tetragonal ordered Hf0.5Ti0.5N (P4/mmm), under uniaxial strain of -0.8% in the [110] direction | r²SCAN | N(E) within ~0.2 eV of EF: 0.395 states/eV per atom | Fermi velocity averaged over the Fermi surface: 7.648 10⁵ m/s | strain energy per atom: 1.445 meV/atom | tension-positive uniaxial stress: -4.916 GPa
rhombohedral C5CrHf2Nb2 (R3m) | GGA-PBEsol | N(E) within ~0.2 eV of EF: 0.429 states/eV per atom | spin polarisation near the Fermi level: 22.86 % | highest spin magnetic moment among all atomic sites: 1.444 μ_B
Pd (Im-3m) | GGA-PBE | N(E) within ~0.2 eV of EF: 1.249 states/eV per atom | Fermi velocity averaged over the Fermi surface: 4.876 10⁵ m/s
monoclinic BrHgP (Cm), (001) in-plane biaxial strain of +1.5%, no out-of-plane cell relaxation | DFT-LDA | N(E) within ~0.2 eV of EF: 0.129 states/eV per atom | strain energy per atom: 5.098 meV/atom | ⟨σ∥⟩ (tension positive): 2.177 GPa